[harmonic transition-state theory on RPBE//rev-vdW-DF2] dissociation of adsorbed CH2CCH into adsorbed CH2 and CHC on the Al-terminated NiAl(100) surface: log10 of the forward rate constant in s⁻¹ (200 °C) = -6.6, log10 of the forward rate constant in s⁻¹ (300 °C) = -3.1, log10 of the forward rate constant in s⁻¹ (400 °C) = -0.7, log10 of the backward rate constant in s⁻¹ (300 °C, per site at unit coverages) = -1.2
[harmonic transition-state theory on rev-vdW-DF2] the reaction Sc(MeCp)3* → Sc(cyclo[C(CH2)CHCHCHCH])(MeCp)2* + H* on Sc/Si-terminated ScSi(010) (axes c < a < b) (remark: this method missed its lab check on barriers; an adsorbed state has a lower form, perhaps behind a barrier): log10 of the forward rate constant in s⁻¹ (200 °C) = 5.0, log10 of the forward rate constant in s⁻¹ (300 °C) = 6.3, log10 of the forward rate constant in s⁻¹ (400 °C) = 7.3
[harmonic transition-state theory on r2SCAN+rVV10//rev-vdW-DF2] reaction Mo(HN(CH3)2)(N(CH3)2)2(NH2)* → Mo(N(CH3)2)2(NH2)* + HN(CH3)2* on Mo/N-terminated β-Mo2N(001) (remark: the same calculation in rev-vdW-DF2 missed its lab check on barriers; may include the slab's own magnetism; the program warned about an electronic state; only an estimate, as no saddle converged): log10 of the forward rate constant in s⁻¹ (200 °C) = 7.0, log10 of the forward rate constant in s⁻¹ (300 °C) = 8.2, log10 of the forward rate constant in s⁻¹ (400 °C) = 9.0, log10 of the backward rate constant in s⁻¹ (300 °C, per site at unit coverages) = 3.1
[harmonic transition-state theory on rev-vdW-DF2] SiClI2* dissociation into SiClI* and I* on the Si-terminated C49-TiSi2(021) surface (a < c < b) (remark: this method missed its lab check on barriers; the surface itself rearranges; an adsorbate has partly split; further bonds break past the saddle): log10 of the forward rate constant in s⁻¹ (200 °C) = 10.8, log10 of the forward rate constant in s⁻¹ (300 °C) = 11.1, log10 of the forward rate constant in s⁻¹ (400 °C) = 11.3
[harmonic transition-state theory on RPBE//rev-vdW-DF2] the reaction Mo((CH3)3CN)2(N(CH3)2)2* → Mo((CH3)3CN)2(N(CH3)2)* + N(CH3)2* on Mo(321) precovered with 5.4 Al per nm², 1.67 nm² cell (remark: may be too fast, as any rise to the separated fragments isn't counted; the reactant is unbound in this method, so this means little): log10 of the forward rate constant in s⁻¹ (200 °C) = 13.0, log10 of the forward rate constant in s⁻¹ (300 °C) = 13.1, log10 of the forward rate constant in s⁻¹ (400 °C) = 13.1
[harmonic transition-state theory on optB88-vdW//rev-vdW-DF2] surface reaction O2(ad) → 2 O(ad) on Rh(211) with coadsorbed CH2CHCH2 (2.8 nm⁻²), A = 1.07 nm² (remark: the same calculation in rev-vdW-DF2 missed its lab check on clean surfaces' barriers): log10 of the forward rate constant in s⁻¹ (200 °C) = 10.9, log10 of the forward rate constant in s⁻¹ (300 °C) = 11.3, log10 of the forward rate constant in s⁻¹ (400 °C) = 11.6
[harmonic transition-state theory on optB88-vdW//rev-vdW-DF2] reaction Hf(cyclo[CCHCHCHCH])(CH3)2(Cp)* → Hf(CH3)2(Cp)* + cyclo[CCHCHCHCH]* on Si-terminated HfSi(210) (axes b < c < a) (remark: the same calculation in rev-vdW-DF2 missed its lab check on barriers; an adsorbate's ring lies on the surface, and has nearly left its metal): log10 of the forward rate constant in s⁻¹ (200 °C) = 3.8, log10 of the forward rate constant in s⁻¹ (300 °C) = 5.5, log10 of the forward rate constant in s⁻¹ (400 °C) = 6.7
[harmonic transition-state theory on r2SCAN+rVV10//rev-vdW-DF2] elementary step CHCHCHC* + * → CCHCHC* + H* on Ir(100) (remark: the same calculation in rev-vdW-DF2 missed its lab check on barriers): log10 of the forward rate constant in s⁻¹ (200 °C) = 9.0, log10 of the forward rate constant in s⁻¹ (300 °C) = 9.8, log10 of the forward rate constant in s⁻¹ (400 °C) = 10.4, log10 of the backward rate constant in s⁻¹ (300 °C, per site at unit coverages) = 5.6
[harmonic transition-state theory on RPBE//rev-vdW-DF2] SiH3SiHSiH3–H bond-breaking step Si3H8* → SiH3SiHSiH3* + H* on Si-terminated CoSi2(111) with 3.6 CO nm⁻² preadsorbed, A = 1.12 nm² (remark: the reactant is unbound in this method, so this means little): log10 of the forward rate constant in s⁻¹ (200 °C) = 4.5, log10 of the forward rate constant in s⁻¹ (300 °C) = 5.8, log10 of the forward rate constant in s⁻¹ (400 °C) = 6.8
[harmonic transition-state theory on RPBE//rev-vdW-DF2] reaction Ru(EtCp)(dmpd)* → Ru(CH3C(CH)CHC(CH2)CH3)(EtCp)* + H* on Ru(10-15) precovered with 5.9 CO per nm², 1.69 nm² cell, dmpd: 2,4-dimethylpentadienyl (remark: the barrier may be too high, as the path starts above the reactants' lowest state; may be too fast, as any rise to the separated fragments isn't counted; the reactant is unbound in this method, so this means little): log10 of the forward rate constant in s⁻¹ (200 °C) = 13.0, log10 of the forward rate constant in s⁻¹ (300 °C) = 13.1, log10 of the forward rate constant in s⁻¹ (400 °C) = 13.1
[harmonic transition-state theory on r2SCAN+rVV10//rev-vdW-DF2] elementary step H2O* → OH* + H* on the Si-precovered (15.8 per nm²) Si-terminated PtSi(011) surface, axes b < a < c, A = 1.58 nm² (remark: the same calculation in rev-vdW-DF2 missed its lab check on clean surfaces' barriers; the surface itself rearranges; the search may have missed a lower arrangement of the layer): log10 of the forward rate constant in s⁻¹ (200 °C) = 13.0, log10 of the forward rate constant in s⁻¹ (300 °C) = 13.1, log10 of the forward rate constant in s⁻¹ (400 °C) = 13.0, log10 of the reaction probability per collision from the gas (300 °C) = -0.6
[harmonic transition-state theory on RPBE//rev-vdW-DF2] the reaction SiF2CH3* → SiFCH3* + F* on Ni/Si-terminated NiSi(010) (axes b < a < c): log10 of the forward rate constant in s⁻¹ (200 °C) = 7.1, log10 of the forward rate constant in s⁻¹ (300 °C) = 8.1, log10 of the forward rate constant in s⁻¹ (400 °C) = 8.8, log10 of the backward rate constant in s⁻¹ (300 °C, per site at unit coverages) = 5.6